InAs, substitutional nitrogen impurity at the arsenic site, neutral, 1e20 defects/cm³ | r²SCAN + T-matrix and Boltzmann transport (remark: this method missed its lab check; the host's gap nearly or wholly closes in this functional) | 300 K lattice thermal conductivity with phonon MFPs boundary-limited to 20 nm 2.85 W/mK | 300 K lattice thermal conductivity with phonon MFPs boundary-limited to 100 nm 5.98 W/mK | 300 K lattice thermal conductivity with phonon MFPs boundary-limited to 1000 nm 12.0 W/mK
beta-Si3N4 (P63/m), Er on Si's site, charge -1, no free-carrier scattering, 1e20 defects/cm³, averaged over directions | PBEsol (partly with r²SCAN force constants) + T-matrix and Boltzmann transport (remark: the same calculation in r2SCAN missed its lab check on dopants that give free carriers; this method makes the pure crystal's conductivity far too high) | κL (300 K, defect mass perturbation only) 60.9 W/mK
α-Ga₂O₃ (R-3c, no. 167), substitutional hydrogen impurity at the oxygen site, charge +1, no free-carrier scattering, 1e20 defects/cm³, averaged over directions | r²SCAN + T-matrix and Boltzmann transport (remark: this method missed its lab check on dopants that give free carriers; the defect's scattering is probably a little low) | 300 K lattice thermal conductivity with phonon MFPs boundary-limited to 20 nm 5.68 W/mK | 300 K lattice thermal conductivity with phonon MFPs boundary-limited to 100 nm 8.70 W/mK | 300 K lattice thermal conductivity with phonon MFPs boundary-limited to 1000 nm 12.8 W/mK
c-In₂O₃, substitutional fluorine impurity at the oxygen site, charge +1, no free-carrier scattering, 1e20 defects/cm³ | HSE06 (partly with r²SCAN force constants) + T-matrix and Boltzmann transport (remark: the same calculation in r2SCAN missed its lab check on dopants that give free carriers; the defect's scattering is probably a little low; the change in the bonds probably reaches beyond the atoms calculated) | 300 K lattice thermal conductivity with phonon MFPs boundary-limited to 20 nm 3.69 W/mK | 300 K lattice thermal conductivity with phonon MFPs boundary-limited to 100 nm 6.07 W/mK | 300 K lattice thermal conductivity with phonon MFPs boundary-limited to 1000 nm 10.1 W/mK
diamond (C), substitutional calcium, charge -2, no free-carrier scattering, 1e20 defects/cm³ | HSE06 (partly with r²SCAN force constants) + T-matrix and Boltzmann transport (remark: the same calculation in r2SCAN missed its lab check on dopants that give free carriers; from a small supercell, whose images affect the defect strongly) | κL (300 K, defect mass perturbation only) 910 W/mK | LTC at 300 K with the defect modelled solely by changes in interatomic force constants 562 W/mK
3C-SiC (F-43m), P on Si's site, charge +1, no free-carrier scattering, 1e20 defects/cm³ | PBEsol (partly with r²SCAN force constants) + T-matrix and Boltzmann transport (remark: the same calculation in r2SCAN missed its lab check on dopants that give free carriers; the defect's scattering is probably a little low) | LTC at 300 K with the defect modelled solely by changes in interatomic force constants 452 W/mK
Si, substitutional iridium, neutral, 1 unpaired electron, 1e20 defects/cm³ | r²SCAN + T-matrix and Boltzmann transport (remark: this method missed its lab check; leaves out scattering by the defect's spin or reorientation; rough, as its electronic state depends on the k-points) | κL (300 K, defect mass perturbation only) 59.4 W/mK | LTC at 300 K with the defect modelled solely by changes in interatomic force constants 70.2 W/mK
InP, substitutional tantalum impurity at the indium site, charge +2, no free-carrier scattering, 1e20 defects/cm³ | r²SCAN + T-matrix and Boltzmann transport (remark: this method missed its lab check on dopants that give free carriers) | κL (300 K, defect mass perturbation only) 34.4 W/mK